DFT results

| Crystal | System | Theory | Remark | Length of the new Mo-F bond in the product [Å] |
|---|---|---|---|---|
| amorphous Al2O3 with a surface F density of 7.2 nm⁻² | reaction Mo(PhEt)2 → Mo(PhEt)* + PhEt (Mo(PhEt)2 = bis(ethylbenzene)molybdenum), surface cell area 2.22 nm² | r²SCAN+rVV10 | a structure isn't fully relaxed; one patch of a glass that a learned potential made; the slab has a lower form | 2.19 |
| amorphous HfO2 with a surface F density of 6.7 nm⁻² | reaction Mo(CO)6 → Mo(CO)5* + CO, surface cell area 1.19 nm² | r²SCAN+rVV10 | one patch of a glass that a learned potential made; the slab has a lower form | 2.24 |